First-principles data

r2SCAN on HSE06 geometries run on 4H-silicon carbide, Hg_Si defect, 4H polytype, charge -1, spin 1/2, on the hexagonal site of Si, about C1 symmetry, nucleus: C with 3 Si at 1.84 to 1.85 Å and 1 Hg at 2.22 Å, with the most spin finished: net spin within the atom's Voronoi cell = 0.378 electrons